First-principles data

Calculations on Nb3Ag2 (I4/mmm) with GGA-PBEsol yield an elastic constant C33 of 233.0 GPa, an elastic constant C44 of 67.12 GPa, a Drude plasma energy (mean over directions) of 4.791 eV, a Drude plasma energy (in the basal plane) of 5.020 eV, a Drude plasma energy (along c) of 4.296 eV and a resistivity times mean free path, ρλ (mean over directions) of 10.75 10⁻¹⁶ Ω m².

Calculations on tetragonal Zr$_{3}$AgZn$_{2}$ (P4mm, tetragonal) with GGA-PBEsol yield an elastic constant C33 of 137.9 GPa, an elastic constant C44 of 59.82 GPa, a Drude plasma energy (mean over directions) of 3.504 eV, a Drude plasma energy (in the basal plane) of 3.677 eV, a Drude plasma energy (along c) of 3.129 eV and a resistivity times mean free path, ρλ (mean over directions) of 17.67 10⁻¹⁶ Ω m².

Calculations on tetragonal Cs$_{2}$Ca$_{2}$SbBi (P4mm, tetragonal) with HSE yield an elastic constant C33 of 25.16 GPa, an elastic constant C44 of 5.90 GPa, a Poisson's ratio (Hill average) of 0.268, a longitudinal speed of sound in a polycrystal of 2.645 km/s, a transverse speed of sound in a polycrystal of 1.489 km/s and an elastic Debye temperature of 138.9 K.

Calculations on rhombohedral Sc$_{3}$Pb$_{2}$ (R$\bar{3}$m, rhombohedral) with GGA-PBEsol yield an elastic constant C33 of 92.44 GPa, an elastic constant C44 of 33.69 GPa, a Poisson's ratio (Hill average) of 0.294, a longitudinal speed of sound in a polycrystal of 3.567 km/s, a transverse speed of sound in a polycrystal of 1.926 km/s and an elastic Debye temperature of 216.4 K.

With BEEF-vdW, we obtain for rhombohedral Rb$_{4}$KH$_{5}$ (R$\bar{3}$m, rhombohedral) an elastic constant C33 of 22.65 GPa, an elastic constant C44 of 9.44 GPa, a Poisson's ratio (Hill average) of 0.193, a longitudinal speed of sound in a polycrystal of 3.176 km/s, a transverse speed of sound in a polycrystal of 1.958 km/s and an elastic Debye temperature of 212.7 K.

Calculations on tetragonal Ag$_{4}$TiS$_{4}$ (I$\bar{4}$2m, tetragonal) with GGA-PBEsol yield an elastic constant C33 of 55.75 GPa, an elastic constant C44 of 7.57 GPa, a Poisson's ratio (Hill average) of 0.381 and a longitudinal speed of sound in a polycrystal of 3.779 km/s.

Calculations on tetragonal Ba$_{3}$W$_{2}$N$_{6}$ (I4/mmm, tetragonal) with GGA-PBEsol yield an elastic constant C33 of 145.3 GPa, an elastic constant C44 of 35.73 GPa, a Poisson's ratio (Hill average) of 0.287, a longitudinal speed of sound in a polycrystal of 4.922 km/s, a transverse speed of sound in a polycrystal of 2.692 km/s and an elastic Debye temperature of 352.8 K.

Calculations on hexagonal V$_{2}$Nb$_{3}$N$_{5}$ (P$\bar{6}$m2, hexagonal) with GGA-PBEsol yield an elastic constant C33 of 836.4 GPa, an elastic constant C44 of 235.8 GPa, a Poisson's ratio (Hill average) of 0.222, a longitudinal speed of sound in a polycrystal of 9.200 km/s, a transverse speed of sound in a polycrystal of 5.501 km/s and an elastic Debye temperature of 847.2 K.

Calculations on tetragonal NbZrGe$_{2}$As$_{2}$ (P4mm, tetragonal) with r²SCAN yield an elastic constant C33 of 286.2 GPa, an elastic constant C44 of 58.01 GPa, a Poisson's ratio (Hill average) of 0.241, a longitudinal speed of sound in a polycrystal of 5.717 km/s, a transverse speed of sound in a polycrystal of 3.340 km/s and an elastic Debye temperature of 421.3 K.

Calculations on hexagonal Ni$_{6}$SnSb (P$\bar{6}$m2, hexagonal) with vdW-DF2 yield an elastic constant C33 of 189.6 GPa, an elastic constant C44 of 31.73 GPa, a Poisson's ratio (Hill average) of 0.351, a longitudinal speed of sound in a polycrystal of 4.461 km/s, a transverse speed of sound in a polycrystal of 2.136 km/s and an elastic Debye temperature of 295.2 K.

Calculations on trigonal TaSi$_{2}$C$_{3}$ (P3m1, trigonal) with r²SCAN yield an elastic constant C33 of 451.4 GPa, an elastic constant C44 of 69.17 GPa, a Poisson's ratio (Hill average) of 0.272, a longitudinal speed of sound in a polycrystal of 7.567 km/s, a transverse speed of sound in a polycrystal of 4.237 km/s and an elastic Debye temperature of 619.5 K.

With HSE, we obtain for trigonal Nb$_{6}$CN$_{2}$ (P$\bar{3}$1m, trigonal) an elastic constant C33 of 471.8 GPa, an elastic constant C44 of 148.0 GPa, a highest zone-centre vibration of the computed cell of 665.7 cm⁻¹, an energy of mixing from Nb2N and Nb2C in the P-31m structure of -9.638 meV/atom, a Poisson's ratio (Hill average) of 0.296 and a longitudinal speed of sound in a polycrystal of 7.454 km/s.